Simulation summary

compound; case; functional; remark; result
the reaction Ir(CH2CCH2)(CO)3* → Ir(CO)3* + CH2CCH2* on Ir(111) precovered with 6.2 CH3C per nm²; 1.61 nm² cell; RPBE//rev-vdW-DF2; an adsorbed state may be short-lived; activation energy (Ea) relative to the adsorbed reactant state 0.30 eV
reaction Co(EtCp)2* → Co(EtCp)* + (EtCp)* on Co/Si-terminated CoSi2(110); -; optB88-vdW//rev-vdW-DF2; "the same calculation in rev-vdW-DF2 missed its lab check; DFT didn't follow the whole path"; "activation energy (Ea) relative to the adsorbed reactant state 1.94 eV; energy of the activated complex relative to the reactant in the gas phase 0.06 eV"
reaction Rh(EtCp)(CO)2* → Rh(CO)2* + (EtCp)* on Rh(111) precovered with 5.7 NH per nm²; 1.57 nm² of surface per periodic cell; r2SCAN+rVV10//rev-vdW-DF2; "the same calculation in rev-vdW-DF2 missed its lab check on clean surfaces' barriers; DFT didn't follow the whole path; the slab's lower magnetic state isn't used"; "activation energy (Ea) relative to the adsorbed reactant state 1.43 eV; energy of the activated complex relative to the reactant in the gas phase -1.57 eV; transition-state destabilization relative to the clean surface, both energies referenced to the gas (positive = less stable) 2.09 eV"
cleavage of HCHO* into CH2* and O* on the (0001) face of ruthenium predosed with 1.9 chd per square nanometre; 1.59 nm² cell, chd: 1,3-cyclohexadiene; r2SCAN+rVV10//rev-vdW-DF2; the same calculation in rev-vdW-DF2 missed its lab check on clean surfaces' barriers; "activation energy (Ea) relative to the adsorbed reactant state 0.93 eV; reverse activation energy relative to the separately adsorbed products 2.22 eV"